When InGaZnO4 (R3m) with [B_In] = 7.7×10²⁰ cm⁻³ (6.25% of all In sites) (Ga and Zn separated into different layers, periodic neutral dopants, undoped r2SCAN lattice parameters, site sym. 3m, w/o SOC) is calculated with DFT (r2SCAN) (remark: not checked against measurements; another form is close in energy, and other methods may prefer it), the shift of the valence band maximum on doping, referenced to the host atomic cores is 0.019 eV, the spectral weight retained by the valence band edge is 97 %, the B contribution to the valence band maximum is 0.0 %, the CBM shift upon doping, with host-core alignment is -0.003 eV, the fraction of spectral weight preserved at the conduction band edge is 96 % and the atom-projected weight of B at the conduction band edge EC is 0.4 %.
When GaP (F-43m) with C on 3.12% of the P sites (7.7×10²⁰ cm⁻³) (periodic array of neutral dopants, at the undoped r2SCAN lattice, no spin-orbit coupling) is calculated with TASK on r2SCAN geometries (remark: not checked against measurements), the shift of the valence band maximum on doping, referenced to the host atomic cores is 0.056 eV, the spectral weight retained by the valence band edge is 99 %, the C contribution to the valence band maximum is 2.3 %, the CBM shift upon doping, with host-core alignment is 0.058 eV, the fraction of spectral weight preserved at the conduction band edge is 99 % and the atom-projected weight of C at the conduction band edge EC is 0.4 %.
We ran DFT (r2SCAN) on InGaZnO4 (R3m) with [Zr_Zn] = 4.9×10²⁰ cm⁻³ (4% of all Zn sites) (crystal with separate Ga and Zn layers, neutral dopants in a periodic supercell, undoped r2SCAN lattice parameters, without SOC) (remark: not checked against measurements) and found that its shift of the valence band maximum on doping, referenced to the host atomic cores is -0.029 eV, its spectral weight retained by the valence band edge is 84 %, its Zr contribution to the valence band maximum is 0.1 %, its CBM shift upon doping, with host-core alignment is -0.025 eV, its fraction of spectral weight preserved at the conduction band edge is 99 % and its atom-projected weight of Zr at the conduction band edge EC is 0.3 %.
When cubic SrTiO3 (Pm-3m) with Zr/(Zr+Ti) = 12.5% (2.1×10²¹ cm⁻³) (periodic neutral impurities, r2SCAN lattice of the undoped host, spin-orbit coupling neglected) is calculated with DFT (r2SCAN) (remark: not checked against measurements; forms that distort the whole host were lower), the shift of the valence band maximum on doping, referenced to the host atomic cores is -0.056 eV, the spectral weight retained by the valence band edge is 99 %, the Zr contribution to the valence band maximum is 0.0 %, the CBM shift upon doping, with host-core alignment is 0.052 eV, the fraction of spectral weight preserved at the conduction band edge is 74 % and the atom-projected weight of Zr at the conduction band edge EC is 0.7 %.
We ran DFT (r2SCAN) on In-site-doped In2O3 (Ia-3) with [Lu]/([Lu] + [In]) = 1.56% (4.8×10²⁰ cm⁻³) (dopants: neutral and periodic, site neighbors: 6 O, lattice: undoped r2SCAN, site symmetry: 2, SOC: off) (remark: not checked against measurements; another form is close in energy, and other methods may prefer it) and found that its shift of the valence band maximum on doping, referenced to the host atomic cores is -0.005 eV, its spectral weight retained by the valence band edge is 98 %, its Lu contribution to the valence band maximum is 0.1 %, its CBM shift upon doping, with host-core alignment is 0.042 eV, its fraction of spectral weight preserved at the conduction band edge is 99 % and its atom-projected weight of Lu at the conduction band edge EC is 0.5 %.
When AlSb (F-43m) with O on 3.12% of the Sb sites (5.4×10²⁰ cm⁻³) (periodic array of neutral dopants, at the undoped r2SCAN+rVV10 lattice, site symmetry 3m, no spin-orbit coupling) is calculated with HSE06 on r2SCAN geometries (remark: not checked against measurements), the shift of the valence band maximum on doping, referenced to the host atomic cores is -0.043 eV, the spectral weight retained by the valence band edge is 76 %, the O contribution to the valence band maximum is 0.6 %, the difference in valence band edge energy between spin channels (minority minus majority) is 0.027 eV, the CBM shift upon doping, with host-core alignment is 0.017 eV and the fraction of spectral weight preserved at the conduction band edge is 81 %.
When Pb-doped GaSb (F-43m, 5.5×10²⁰ cm⁻³, 3.12% of Ga sites substituted) (neutral dopants in a periodic supercell, lattice constants fixed at the undoped r2SCAN+rVV10 values, without SOC) is calculated with DFT (r2SCAN) (remark: not checked against measurements; its carriers are neither clearly free nor bound), the shift of the valence band maximum on doping, referenced to the host atomic cores is -0.012 eV, the spectral weight retained by the valence band edge is 99 %, the Pb contribution to the valence band maximum is 0.9 %, the CBM shift upon doping, with host-core alignment is -0.061 eV, the fraction of spectral weight preserved at the conduction band edge is 98 % and the atom-projected weight of Pb at the conduction band edge EC is 3.1 %.
We ran LAK on r2SCAN geometries on SnO2 (P42/mnm) doped on the Sn site at an atomic ratio Te/(Te+Sn) of 4.17% (1.1×10²¹ cm⁻³) (periodic neutral impurities, r2SCAN lattice of the undoped host, spin-orbit coupling neglected) (remark: not checked against measurements) and found that its shift of the valence band maximum on doping, referenced to the host atomic cores is -0.023 eV, its spectral weight retained by the valence band edge is 99 % and its Te contribution to the valence band maximum is 0.0 %.
We ran r2SCAN on r2SCAN+rVV10 geometries on the 2H polytype of MoS2 (P63/mmc) with titanium replacing 12.5% of the molybdenum (2.3×10²¹ dopant atoms per cm³) (layered crystal in bulk form, neutral dopant superlattice, r2SCAN+rVV10 cell parameters of the undoped host, SOC excluded) (remark: not checked against measurements) and found that its shift of the valence band maximum on doping, referenced to the host atomic cores is 0.433 eV, its spectral weight retained by the valence band edge is 79 %, its Ti contribution to the valence band maximum is 14 %, its CBM shift upon doping, with host-core alignment is 0.147 eV, its fraction of spectral weight preserved at the conduction band edge is 89 % and its atom-projected weight of Ti at the conduction band edge EC is 1.7 %.
We ran DFT (r2SCAN) on GaAs (F-43m) with Y on 1.56% of the Ga sites (3.4×10²⁰ cm⁻³) (periodic array of neutral dopants, at the undoped r2SCAN lattice, no spin-orbit coupling) (remark: not checked against measurements) and found that its shift of the valence band maximum on doping, referenced to the host atomic cores is -0.028 eV, its spectral weight retained by the valence band edge is 99 %, its Y contribution to the valence band maximum is 1.6 %, its CBM shift upon doping, with host-core alignment is 0.018 eV, its fraction of spectral weight preserved at the conduction band edge is 95 % and its atom-projected weight of Y at the conduction band edge EC is 0.1 %.
We ran r2SCAN on r2SCAN+rVV10 geometries on 2H-MoSe2 (P63/mmc) with I on 2.08% of the Se sites (6.7×10²⁰ cm⁻³) (bulk layered crystal, periodic array of neutral dopants, at the undoped r2SCAN+rVV10 lattice, no spin-orbit coupling) (remark: not checked against measurements) and found that its shift of the valence band maximum on doping, referenced to the host atomic cores is -0.020 eV, its spectral weight retained by the valence band edge is 99 %, its I contribution to the valence band maximum is 0.2 %, its difference in valence band edge energy between spin channels (minority minus majority) is 0.004 eV, its CBM shift upon doping, with host-core alignment is -0.082 eV and its fraction of spectral weight preserved at the conduction band edge is 86 %.
When substitutionally Ga-doped MgZnO2 (Pmc21, 6.25% of Zn sites, 1.3×10²¹ cm⁻³) (ordered alloy, periodic dopants in charge state q = 0, undoped lattice parameters from r2SCAN, w/o SOC) is calculated with LAK on r2SCAN geometries (remark: not checked against measurements), the shift of the valence band maximum on doping, referenced to the host atomic cores is -0.038 eV, the spectral weight retained by the valence band edge is 91 %, the Ga contribution to the valence band maximum is 0.0 %, the CBM shift upon doping, with host-core alignment is -0.108 eV, the fraction of spectral weight preserved at the conduction band edge is 99 % and the atom-projected weight of Ga at the conduction band edge EC is 4.0 %.
When Sb-doped InAs (F-43m, 5.6×10²⁰ cm⁻³, 3.12% of As sites substituted) (neutral dopants in a periodic supercell, lattice constants fixed at the undoped r2SCAN+rVV10 values, without SOC) is calculated with TASK on r2SCAN geometries (remark: not checked against measurements), the shift of the valence band maximum on doping, referenced to the host atomic cores is 0.038 eV, the spectral weight retained by the valence band edge is 98 %, the Sb contribution to the valence band maximum is 5.8 %, the CBM shift upon doping, with host-core alignment is 0.042 eV, the fraction of spectral weight preserved at the conduction band edge is 99 % and the atom-projected weight of Sb at the conduction band edge EC is 1.2 %.
We ran TASK on r2SCAN geometries on 3C-SiC (F-43m) containing 1.5×10²¹ cm⁻³ of substitutional Ti_C (3.12% of the C sublattice) (regular array of uncharged dopant atoms, r2SCAN-optimized cell of the undoped host, site point group 3m, spin-orbit effects omitted) (remark: not checked against measurements) and found that its shift of the valence band maximum on doping, referenced to the host atomic cores is -0.254 eV, its spectral weight retained by the valence band edge is 76 % and its Ti contribution to the valence band maximum is 4.4 %.
We ran TASK on r2SCAN geometries on silicon-doped anatase TiO2 (I41/amd), 1.56% Ti-site substitution, 4.6×10²⁰ cm⁻³ (periodic neutral impurities, r2SCAN lattice of the undoped host, spin-orbit coupling neglected) (remark: not checked against measurements) and found that its shift of the valence band maximum on doping, referenced to the host atomic cores is 0.014 eV, its spectral weight retained by the valence band edge is 98 %, its Si contribution to the valence band maximum is 0.0 %, its CBM shift upon doping, with host-core alignment is 0.023 eV, its fraction of spectral weight preserved at the conduction band edge is 98 % and its atom-projected weight of Si at the conduction band edge EC is 0.0 %.
We ran DFT (r2SCAN) on C-doped AlN (P63mc, 6.25% of Al sites substituted, 3.0×10²¹ cm⁻³) (neutral dopant array, unrelaxed cell (undoped r2SCAN lattice), site symmetry m, SOC off) (remark: not checked against measurements) and found that its shift of the valence band maximum on doping, referenced to the host atomic cores is -0.061 eV, its spectral weight retained by the valence band edge is 67 %, its C contribution to the valence band maximum is 1.1 %, its difference in valence band edge energy between spin channels (minority minus majority) is 0.025 eV, its CBM shift upon doping, with host-core alignment is -0.279 eV and its fraction of spectral weight preserved at the conduction band edge is 64 %.
When 2H-WSe2 (P63/mmc) with Mo on 4.17% of the W sites (6.7×10²⁰ cm⁻³) (bulk layered crystal, periodic array of neutral dopants, at the undoped r2SCAN+rVV10 lattice, no spin-orbit coupling) is calculated with r2SCAN on r2SCAN+rVV10 geometries (remark: not checked against measurements), the shift of the valence band maximum on doping, referenced to the host atomic cores is -0.004 eV, the spectral weight retained by the valence band edge is 100 %, the Mo contribution to the valence band maximum is 4.1 %, the CBM shift upon doping, with host-core alignment is -0.010 eV, the fraction of spectral weight preserved at the conduction band edge is 99 % and the atom-projected weight of Mo at the conduction band edge EC is 7.7 %.
We ran TASK on r2SCAN geometries on GaAlAs2 (P-4m2) with Zn on 12.5% of the Ga sites (1.4×10²¹ cm⁻³) (ordered alloy, periodic array of neutral dopants, at the undoped r2SCAN lattice, no spin-orbit coupling) (remark: not checked against measurements) and found that its shift of the valence band maximum on doping, referenced to the host atomic cores is 0.151 eV, its spectral weight retained by the valence band edge is 96 %, its Zn contribution to the valence band maximum is 3.8 %, its CBM shift upon doping, with host-core alignment is 0.189 eV, its fraction of spectral weight preserved at the conduction band edge is 95 % and its atom-projected weight of Zn at the conduction band edge EC is 2.5 %.
We ran TASK on r2SCAN geometries on CdTe (F-43m) with Cu on 6.25% of the Cd sites (9.0×10²⁰ cm⁻³) (periodic array of neutral dopants, at the undoped r2SCAN+rVV10 lattice, no spin-orbit coupling) (remark: not checked against measurements) and found that its shift of the valence band maximum on doping, referenced to the host atomic cores is 0.214 eV, its spectral weight retained by the valence band edge is 81 %, its Cu contribution to the valence band maximum is 19 %, its difference in valence band edge energy between spin channels (minority minus majority) is 0.068 eV, its CBM shift upon doping, with host-core alignment is 0.038 eV and its fraction of spectral weight preserved at the conduction band edge is 100 %.
When substitutionally Ta-doped HfS2 (P-3m1, 2.08% of Hf sites, 3.1×10²⁰ cm⁻³) (layered crystal in bulk form, neutral dopant superlattice, r2SCAN+rVV10 cell parameters of the undoped host, SOC excluded) is calculated with TASK on r2SCAN+rVV10 geometries (remark: not checked against measurements), the shift of the valence band maximum on doping, referenced to the host atomic cores is 0.000 eV, the spectral weight retained by the valence band edge is 100 %, the Ta contribution to the valence band maximum is 0.0 %, the difference in valence band edge energy between spin channels (minority minus majority) is 0.001 eV, the CBM shift upon doping, with host-core alignment is -0.032 eV and the fraction of spectral weight preserved at the conduction band edge is 61 %.
When 2H-MoSe2:C (P63/mmc, [C] = 6.7×10²⁰ cm⁻³, 2.08% of Se sites) (layered crystal in bulk form, neutral dopant superlattice, r2SCAN+rVV10 cell parameters of the undoped host, SOC excluded) is calculated with TASK on r2SCAN+rVV10 geometries (remark: not checked against measurements), the shift of the valence band maximum on doping, referenced to the host atomic cores is -0.142 eV, the spectral weight retained by the valence band edge is 80 %, the C contribution to the valence band maximum is 2.7 %, the CBM shift upon doping, with host-core alignment is -0.010 eV, the fraction of spectral weight preserved at the conduction band edge is 90 % and the atom-projected weight of C at the conduction band edge EC is 1.3 %.
We ran TASK on r2SCAN+rVV10 geometries on P3̅m1 HfS2 with Cl at 1.7×10²¹ cm⁻³ on 5.56% of S sites (layered crystal in bulk form, neutral dopant superlattice, r2SCAN+rVV10 cell parameters of the undoped host, SOC excluded) (remark: not checked against measurements) and found that its shift of the valence band maximum on doping, referenced to the host atomic cores is -0.144 eV, its spectral weight retained by the valence band edge is 90 %, its Cl contribution to the valence band maximum is 1.2 %, its CBM shift upon doping, with host-core alignment is -0.040 eV, its fraction of spectral weight preserved at the conduction band edge is 97 % and its atom-projected weight of Cl at the conduction band edge EC is 0.5 %.
When O-doped SiGe (F-43m, 7.3×10²⁰ cm⁻³, 3.12% of Si sites substituted) (ordered alloy, periodic neutral dopants on 3m-symmetry sites, pristine r2SCAN cell, no SOC) is calculated with HSE06 on r2SCAN geometries (remark: not checked against measurements; another form is close in energy, and other methods may prefer it), the shift of the valence band maximum on doping, referenced to the host atomic cores is -0.106 eV, the spectral weight retained by the valence band edge is 84 %, the O contribution to the valence band maximum is 1.5 %, the CBM shift upon doping, with host-core alignment is 0.105 eV, the fraction of spectral weight preserved at the conduction band edge is 80 % and the atom-projected weight of O at the conduction band edge EC is 1.1 %.
When Ge-doped ZnO (P63mc, 2.78% of Zn sites substituted, 1.2×10²¹ cm⁻³) (regular array of uncharged dopant atoms, r2SCAN-optimized cell of the undoped host, site point group 3m, spin-orbit effects omitted) is calculated with TASK on r2SCAN geometries (remark: not checked against measurements; another form is close in energy, and other methods may prefer it), the shift of the valence band maximum on doping, referenced to the host atomic cores is -0.019 eV, the spectral weight retained by the valence band edge is 87 %, the Ge contribution to the valence band maximum is 0.0 %, the CBM shift upon doping, with host-core alignment is -0.285 eV, the fraction of spectral weight preserved at the conduction band edge is 94 % and the atom-projected weight of Ge at the conduction band edge EC is 4.6 %.